Crystal  Space group  Case  Theory  Result
CuSn4  No. 68  -  PBE  D(E) averaged from about 0.2 eV below to about 0.2 eV above E_F 0.466 states/eV per atom; isotropic shear modulus μ (Hill approximation) 15.07 GPa; Young's modulus (Voigt–Reuss–Hill average) 41.20 GPa; polycrystalline Poisson's ratio ν (Hill average) 0.367; longitudinal wave velocity of the polycrystalline aggregate 3.144 km s⁻¹; speed of sound (shear waves, polycrystal) 1.443 km s⁻¹
F6PdPt(11-20) surface  No. 148  5.3 Å thick film  PBEsol  D(E) averaged from about 0.2 eV below to about 0.2 eV above E_F 1.447 states/eV per atom